Simulation summary

| compound | case | method | remark | result |
|---|---|---|---|---|
| the reaction Al(CH3CH(CH2)CH3)3Cl* + Ti(CH3)Cl2* → Al(CH3CH(CH2)CH3)2Cl* + Ti(CH3CH(CH2)CH3)(CH3)Cl2* on Al-terminated Al3Ti(110) | - | RPBE//rev-vdW-DF2 | this method puts whole depositions too far uphill | reaction energy (each species adsorbed separately) -0.12 eV |
| N2H4* → NH2NH* + H* on acac-precovered Ru(0001) (1.9 acac/nm²) | 1.59 nm² cell, acac: acetylacetonate | rev-vdW-DF2 | not checked against measurements | reaction energy (each species adsorbed separately) 0.03 eV |
| fluorinated monoclinic ZrO2(-111), with 18.0 F per nm² | etch step *ZrF4 + *O + HF(g) + H2O(g) → *ZrF4-F + *O-H + H2O(g) (HF splitting its H-F bond over ZrF4 and O, with H2O as the proton's relay), at a site with one Zr that starts bonded to O at 1.97, O at 1.99, O at 2.24, F at 2.02, F at 2.07, F at 2.16 and F at 2.36 Å, 1.33 nm² cell | rev-vdW-DF2//r2SCAN+rVV10 | not checked against measurements; the surface is metastable, as it has a lower form | reaction energy (from the separated reactants to the separated products) 0.55 eV |
| clean (110) facet of W | reaction SiH3(NiPr2) → SiH3* + NiPr2* (SiH3(NiPr2) = (diisopropylamino)silane), A = 1.13 nm² per cell | RPBE//r2SCAN+rVV10 | not checked against measurements | reaction energy (from the separated reactants to the adsorbed products, with the surface annealed) -1.00 eV |